First-principles data

ZrPdSb (Pnma, No. 62) by PBEsol → modulus of rigidity (G) 40 GPa, E-modulus 109 GPa
SrPd4Si2 (Cmmm, No. 65) by r2SCAN → modulus of rigidity (G) 40 GPa, E-modulus 106 GPa
ordered TiGe1.5Si0.5 (C2221, No. 20) by r2SCAN → modulus of rigidity (G) 99 GPa, E-modulus 235 GPa
zinc-blende cobalt monoxide by r2SCAN+U+rVV10 → modulus of rigidity (G) 35 GPa, E-modulus 98 GPa [experiment: CoO (Fm-3m): shear modulus 70 GPa, Young's modulus 191 GPa (polycrystal, 298 K)]
half-Heusler LiAlSi by r2SCAN → modulus of rigidity (G) 61 GPa, E-modulus 141 GPa
Cu2HgSiTe3S (Cm, No. 8) by r2SCAN+rVV10 → modulus of rigidity (G) 24 GPa, E-modulus 64 GPa
Rb2SiS3 (C2/m, No. 12) by r2SCAN+rVV10 → modulus of rigidity (G) 9 GPa, E-modulus 24 GPa
Cu3TiSe4 (P-43m, No. 215) by r2SCAN → modulus of rigidity (G) 15 GPa, E-modulus 39 GPa